Compound  Case  Functional  Remark  DW energy [mJ/m²]
180° domain wall on the (010) plane of Pca2_1 Zr0.944Ti0.056O2  with the tetragonal pattern kept and the polar layers in register, one random arrangement of 216 sites  r2SCAN on r2SCAN+rVV10 geometries  not checked against measurements; the walls aren't all flat  222